formula	space group	system	method	remark	result
ordered In0.75Al0.25As	P-43m, No. 215	sulfur replacing arsenic, ordered alloy, chemical potentials referenced to the elemental phases	rev-vdW-DF2 with HSE06 band edges	not checked against measurements	formation energy with Fermi level in mid gap -0.85 eV; most stable charge with Fermi level in mid gap 1 e
boron carbide (B4C)	Cm, No. 8	interstitial tungsten atom, using elemental reference phases for the atomic chemical potentials	r2SCAN with HSE06 band edges	a lower state may be missing; not checked against measurements	formation energy with Fermi level in mid gap 7.95 eV; most stable charge with Fermi level in mid gap 0.00 e
bixbyite indium(III) oxide	Ia-3, No. 206	nickel replacing indium, site 8a, first shell 6 × O at 2.18 Å on average, μ_i = μ_i(elemental)	HSE06	a hybrid suits this metal reservoir poorly; not checked against measurements	formation energy with Fermi level in mid gap 2.42 eV; most stable charge with Fermi level in mid gap 0.00 e; formation energy with Fermi level at valence band top (charge +1) 1.37 eV; formation energy with Fermi level at valence band top (charge 0) 2.42 eV; formation energy with Fermi level at valence band top (charge -1) 3.86 eV
1T-HfS2	P-3m1	interstitial C, with the pure elements as reservoirs	rev-vdW-DF2 with HSE06 band edges	a lower state may be missing; not checked against measurements	formation energy with Fermi level in mid gap 3.55 eV; most stable charge with Fermi level in mid gap 0.00 e
B-niobium(V) oxide	C2/c, No. 15	chlorine replacing oxygen, Wyckoff position 8f, coordinated by 2 Nb at 1.94 Å on average, all Δμ = 0	rev-vdW-DF2 with HSE06 band edges	not converged with the cell's size; not checked against measurements	formation energy with Fermi level in mid gap 1.59 eV; most stable charge with Fermi level in mid gap 1 e
ferroelectric lithium tantalate	-	tungsten replacing lithium, using elemental reference phases for the atomic chemical potentials	rev-vdW-DF2 with HSE06 band edges	an unsure finite-size correction; not checked against measurements	formation energy with Fermi level in mid gap 0.23 eV; most stable charge with Fermi level in mid gap 5 e
zinc-blende Ge0.5Si0.5	-	aluminum replacing silicon, using elemental reference phases for the atomic chemical potentials	rev-vdW-DF2 with HSE06 band edges	not checked against measurements	formation energy with Fermi level in mid gap 0.14 eV; most stable charge with Fermi level in mid gap -1 e
indium gallium zinc oxide (ZnInGaO4)	R3m, No. 160	tantalum replacing indium, using elemental reference phases for the atomic chemical potentials	HSE06	a hybrid suits this metal reservoir poorly; not checked against measurements	formation energy with Fermi level in mid gap -5.21 eV; most stable charge with Fermi level in mid gap 2 e; formation energy with Fermi level at valence band top (charge +2) -8.25 eV
indium(III) arsenide (InAs)	-	cadmium replacing indium, using elemental reference phases for the atomic chemical potentials	HSE06	not checked against measurements	formation energy with Fermi level in mid gap 0.96 eV; most stable charge with Fermi level in mid gap -1 e; formation energy with Fermi level at valence band top (charge -1) 1.17 eV
α-Ga2O3	R-3c	interstitial Si, with the pure elements as reservoirs	HSE06	a lower state may be missing; not checked against measurements	formation energy with Fermi level in mid gap -2.56 eV; most stable charge with Fermi level in mid gap 4 e; formation energy with Fermi level at valence band top (charge +4) -11.84 eV
silicon (Si)	-	iodine at a substitutional site, using elemental reference phases for the atomic chemical potentials	r2SCAN with HSE06 band edges	not converged with the cell's size; not checked against measurements	formation energy with Fermi level in mid gap 3.69 eV; most stable charge with Fermi level in mid gap 1 e
CuAu-ordered GaAlAs2	P-4m2	O on As's site, an ordered alloy, with the pure elements as reservoirs	r2SCAN with HSE06 band edges	not checked against measurements	formation energy with Fermi level in mid gap -1.49 eV; most stable charge with Fermi level in mid gap 1 e
ordered Hf0.5Zr0.5O2	P21, No. 4	yttrium replacing hafnium, ordered alloy, chemical potentials referenced to the elemental phases	r2SCAN with HSE06 band edges	not checked against measurements	formation energy with Fermi level in mid gap 0.66 eV; most stable charge with Fermi level in mid gap -1 e
monoclinic HfO2	P21/c	Al on Hf's site, with the pure elements as reservoirs	r2SCAN with HSE06 band edges	not checked against measurements	formation energy with Fermi level in mid gap 3.52 eV; most stable charge with Fermi level in mid gap -1 e
ordered PbZr0.5Ti0.5O3	R3m, No. 160	interstitial aluminum atom, using elemental reference phases for the atomic chemical potentials	rev-vdW-DF2 with HSE06 band edges	a lower state may be missing; not checked against measurements	formation energy with Fermi level in mid gap -2.02 eV; most stable charge with Fermi level in mid gap 3 e
cristobalite-like germanium diselenide	I-42d, No. 122	interstitial boron atom, using elemental reference phases for the atomic chemical potentials	r2SCAN+rVV10 with HSE06 band edges	a lower state may be missing; not checked against measurements	formation energy with Fermi level in mid gap 1.77 eV; most stable charge with Fermi level in mid gap 0.00 e
hexagonal boron nitride	-	germanium replacing boron, using elemental reference phases for the atomic chemical potentials	r2SCAN+rVV10 with HSE06 band edges	not converged with the cell's size; not checked against measurements	formation energy with Fermi level in mid gap 5.69 eV; most stable charge with Fermi level in mid gap 0.00 e
gallium(III) nitride (GaN)	-	interstitial oxygen atom, using elemental reference phases for the atomic chemical potentials	HSE06	a lower state may be missing; not checked against measurements	formation energy with Fermi level in mid gap 1.92 eV; most stable charge with Fermi level in mid gap 0.00 e; formation energy with Fermi level at valence band top (charge +1) 0.76 eV; formation energy with Fermi level at valence band top (charge 0) 1.92 eV; formation energy with Fermi level at valence band top (charge -2) 7.50 eV
trigonal tellurium	P3121, No. 152	interstitial oxygen atom, using elemental reference phases for the atomic chemical potentials	rev-vdW-DF2 with HSE06 band edges	an unsure finite-size correction; a lower state may be missing; not checked against measurements	formation energy with Fermi level in mid gap -0.56 eV; most stable charge with Fermi level in mid gap 0.00 e
wurtzite ZnO	P63mc	Ti on Zn's site, with the pure elements as reservoirs	r2SCAN with HSE06 band edges	not checked against measurements	formation energy with Fermi level in mid gap -5.18 eV; most stable charge with Fermi level in mid gap 2 e
GaAl7N8	Cm	interstitial Na, an ordered alloy, with the pure elements as reservoirs	HSE06	a lower state may be missing; not checked against measurements	formation energy with Fermi level in mid gap 4.51 eV; most stable charge with Fermi level in mid gap 1 e; formation energy with Fermi level at valence band top (charge +1) 1.90 eV
alpha-germanium monotelluride	-	tin replacing germanium, using elemental reference phases for the atomic chemical potentials	rev-vdW-DF2 with HSE06 band edges	not checked against measurements	formation energy with Fermi level in mid gap -0.17 eV; most stable charge with Fermi level in mid gap 0.00 e
zinc telluride (ZnTe)	-	rhenium replacing zinc, using elemental reference phases for the atomic chemical potentials	rev-vdW-DF2 with HSE06 band edges	not checked against measurements	formation energy with Fermi level in mid gap 4.63 eV; most stable charge with Fermi level in mid gap 1 e
tetragonal PTO	-	yttrium replacing lead, using elemental reference phases for the atomic chemical potentials	r2SCAN with HSE06 band edges	not checked against measurements	formation energy with Fermi level in mid gap -6.10 eV; most stable charge with Fermi level in mid gap 1 e